tetragonal Sr4As2O in I4/mmm
functional: PBEsol
hole conductivity effective mass (directional harmonic mean): 0.344 m_e

hexagonal ordered W0.5Mo0.5Te2 in P-6m2
functional: optB88-vdW
G_VRH: 25.04 GPa
VRH Young's modulus: 61.37 GPa
c11: 119.3 GPa
c12: 32.01 GPa
c13: 10.71 GPa

MgZnGe2O6 in R3
functional: r2SCAN+rVV10
hole conductivity effective mass (directional harmonic mean): 2.202 m_e
G_VRH: 91.21 GPa
VRH Young's modulus: 236.8 GPa
c11: 387.6 GPa
c12: 159.6 GPa

monoclinic CuBiCl4 in C2/m
functional: PBE+D3(BJ)
enthalpy of formation: -0.8 eV per atom